Q: What does GGA-PBEsol give for a neutral F interstitial (F_i) in In5GaP3As3 [Cm, monoclinic] (36-atom cell, from the pure elements)?
A: The formation energy is -2.16 eV.